Calculated properties

## tetragonal (P42/nmc) ZrO2 with Sr on 3.12% of the cation sites and compensating vacancies on 1.56% of the O sites, stress-free, one quasi-random Zr31SrO63 cell
HSE results
remark: not checked against measurements
orientationally averaged ε∞: 4.67

## polar orthorhombic (Pca2_1) HfO2, Y on 6.25% of cation sites, Si on 3.12% of cation sites, compensating O vacancies on 1.56% of O sites, no applied stress, one SQS realization with cell contents Hf29Y2SiO63
HSE results
remark: not checked against measurements
orientationally averaged ε∞: 4.31

## tetragonal (P42/nmc) ZrO2 with La on 6.25% of the cation sites and compensating vacancies on 1.56% of the O sites, with the dopants filling adjacent cation planes in turn, normal to the polar phase's b axis, stress-free, Zr30La2O63 cell
GGA-PBEsol results
remark: not checked against measurements; the tetragonal cell is distorted, and is tetragonal only on average
orientationally averaged ε∞: 5.52

## P42/nmc tetragonal Hf0.5Zr0.5O2, Be on 3.12% of cation sites, compensating O vacancies on 1.56% of O sites, no applied stress, one SQS realization with cell contents Zr16Hf15BeO63
DFT-LDA results
remark: not checked against measurements; the cell is held, and may deform if free
orientationally averaged ε∞: 5.30

## P42/nmc tetragonal HfO2, Mg on 3.12% of cation sites, compensating O vacancies on 1.56% of O sites, on a (001) polar-phase template at -2% epitaxial strain, in its own energetically favored orientation, one Hf31MgO63 quasirandom configuration
r²SCAN results
remark: not checked against measurements; the tetragonal cell is distorted, and is tetragonal only on average; the cell is held, and may deform if free
orientationally averaged ε∞: 4.60

## m-ZrO2 (space group P21/c) with substitutional La at 6.25% and Ti at 3.12% of cation sites plus charge-compensating vacancies at 1.56% of O sites, no applied stress, one SQS realization with cell contents Zr29La2TiO63
DFT-LDA results
remark: not checked against measurements
orientationally averaged ε∞: 5.29

## P42/nmc tetragonal ZrO2, Ba on 3.12% of cation sites, compensating O vacancies on 1.56% of O sites, no applied stress, one SQS realization with cell contents Zr31BaO63
DFT-LDA results
remark: not checked against measurements; the cell is held, and may deform if free
orientationally averaged ε∞: 5.54

## Lu-substituted m-phase HfO2 (P21/c) with a Lu cation fraction of 12.5% and a compensating O-vacancy fraction of 3.12%, no applied stress, one SQS realization with cell contents Hf28Lu4O62
r²SCAN+rVV10 results
remark: not checked against measurements
orientationally averaged ε∞: 4.44

## P21/c Hf0.25Zr0.75O2 with 6.25% of the cations replaced by Ce, no applied stress, one SQS realization with cell contents Zr23Hf7Ce2O64
DFT-LDA results
remark: not checked against measurements
orientationally averaged ε∞: 5.37

## P42/nmc tetragonal ZrO2, Sc on 6.25% of cation sites, compensating O vacancies on 1.56% of O sites, on a (001) polar-phase template at -3% epitaxial strain, in its own energetically favored orientation, one Zr30Sc2O63 quasirandom configuration
r²SCAN results
remark: not checked against measurements
orientationally averaged ε∞: 5.03

## HfO2 in the tetragonal P42/nmc phase with 3.12% anion-site N substitution and compensating vacancies on 1.56% of the O sites, in-plane lattice fixed to that of the (001)-oriented polar phase under +2% biaxial strain, own lowest-energy orientation, Hf32O61N2 supercell
r²SCAN+rVV10 results
remark: not checked against measurements; the tetragonal cell is distorted, and is tetragonal only on average
orientationally averaged ε∞: 4.76

## Lu/Ta co-doped tetragonal HfO2 (P42/nmc) with 12.5% Lu and 12.5% Ta on the cation sites, no applied stress, one SQS realization with cell contents Hf24Lu4Ta4O64
DFT-LDA results
remark: not checked against measurements
orientationally averaged ε∞: 5.24